{"compound": "Cd2CoBiO6", "space_group": "Cmc21, No. 36", "method": "PBE+U", "formation energy from the elements [eV/atom]": -1.31}
{"compound": "BN (boron nitride)", "space_group": "P-6m2, No. 187", "method": "r2SCAN", "remark": "doubtful: it includes the strain energy of another functional's geometry", "formation energy from the elements [eV/atom]": 1.41, "observed": "BN (phase not stated): formation enthalpy = -59.97 kcal/mol (298 K, crystalline, fluorine bomb calorimetry)"}